{"formula": "rokühnite (FeCl2·2H2O)", "case": "(001) surface, terminated by Cl over 2 H", "xc": "r²SCAN+U+rVV10", "change in distance of the outermost Cl atoms from the slab midplane on relaxation [Å]": -0.04}
{"formula": "InAlO3", "sg": "P63/mmc, no. 194", "case": "Mg(In) center", "xc": "r²SCAN with HSE06 band edges", "remark": "further charges may be stable", "zero-phonon energy for electron capture at a centre of charge 0 [eV]": 2.98, "Franck-Condon shift dFC for capture of an electron by a center of charge 0 [eV]": 1.08, "mean phonon energy Eph for capture of an electron by the 0 charge state [meV]": 69, "lower limit of the Huang-Rhys parameter for electron capture at q = 0": 15.8, "classical barrier for nonradiative electron capture in the 0 charge state [eV]": 0.83, "luminescence peak if a centre of charge 0 captures an electron radiatively [eV]": 1.89}
{"formula": "Ca4Ta2O9", "sg": "P21/c, no. 14", "case": "Ta(Ca) center, Wyck. 2d, x/a = 0.5, y/b = 0, z/c = 0.5", "xc": "HSE", "remark": "further charges may be stable", "(+2/+3) charge transition level above the VBM [eV]": 4.73, "(+2/+3) charge transition level below the CBM [eV]": 0.85, "(+1/+2) charge transition level above the VBM [eV]": 5.07, "(+1/+2) charge transition level below the CBM [eV]": 0.51, "(0/+1) charge transition level above the VBM [eV]": 5.18, "(0/+1) charge transition level below the CBM [eV]": 0.40}
{"formula": "Nb4O5", "sg": "P42/nmc, no. 137", "case": "(100) surface, terminated by NbO2 over Nb2O", "xc": "r²SCAN", "directionally averaged tensile surface stress [N/m]": 1.3}
{"formula": "Gd2S3-type Y2O3", "sg": "Pnma", "case": "C on O's site, site 4c at 0.13 0.25 0.78", "xc": "r²SCAN with HSE06 band edges", "remark": "further charges may be stable", "(+1/+4) charge transition level above the VBM [eV]": 2.27, "(+1/+4) charge transition level below the CBM [eV]": 2.00, "(0/+1) charge transition level above the VBM [eV]": 2.82, "(0/+1) charge transition level below the CBM [eV]": 1.46, "(−1/0) charge transition level above the VBM [eV]": 3.16, "(−1/0) charge transition level below the CBM [eV]": 1.12}
{"formula": "cubic Sc2O3", "case": "Ta(i) center", "xc": "r²SCAN with HSE06 band edges", "N_unpaired (q = -1)": 0.00}
{"formula": "CaZrV2O8", "sg": "I-4m2, no. 119", "case": "Ca(Zr) center", "xc": "r²SCAN with HSE06 band edges", "remark": "further charges may be stable", "zero-phonon energy for electron capture at a centre of charge -1 [eV]": 2.86, "Franck-Condon shift dFC for capture of an electron by a center of charge -1 [eV]": 0.72, "mean phonon energy Eph for capture of an electron by the -1 charge state [meV]": 70, "lower limit of the Huang-Rhys parameter for electron capture at q = -1": 10.4, "classical barrier for nonradiative electron capture in the -1 charge state [eV]": 1.59, "luminescence peak if a centre of charge -1 captures an electron radiatively [eV]": 2.14}
{"formula": "SrCuSb", "sg": "P63/mmc, no. 194", "case": "La(Sr) center, under the most favorable growth conditions for the defect", "xc": "r²SCAN+rVV10 with HSE06 band edges", "E_form at the VBM (q = +1) [eV]": 0.58}
{"formula": "NaLuPd6O8", "sg": "Pm-3, no. 200", "case": "cobalt dissolved at low concentration", "xc": "r²SCAN", "remark": "it replaces Lu", "solution enthalpy at the solid solubility limit [eV]": 1.04, "volume change [Å³ per solute atom]": -6.6, "μ_solute [μB]": 2.6}
{"formula": "K2Sn2O3", "sg": "I213", "case": "(100) surface, ending in O over Sn4O2, from the bulk band edges", "xc": "HSE", "remark": "The ionisation energy lies outside the usual range, so it may be wrong", "electron affinity (EA) [eV]": 1.60}
{"formula": "PdAsSe4", "sg": "P2/m, no. 10", "xc": "r²SCAN+rVV10", "computed single-layer band gap [eV]": 0.00}
{"formula": "Bi2GeO5", "sg": "Cmc21, no. 36", "case": "(110) surface, terminated by O over Bi and Ge", "xc": "r²SCAN", "occupied surface-state energy relative to the VBM [eV]": 0.11, "directionally averaged tensile surface stress [N/m]": -1.0}